Calculated properties

According to r2SCAN+rVV10, polar orthorhombic ZrO2 (space group 29) with cation-site Ba at 3.12% and compensating O vacancies on 1.56% of the O sublattice ((111) layer under equibiaxial strain of -3%, one Zr31BaO63 special quasi-random cell, domain-wall-free polarization reversal through the tetragonal phase) (remark: not checked against measurements; the tetragonal structure is distorted; the reversed state isn't stable) has a barrier to reach the tetragonal phase of 20.9 meV per formula unit.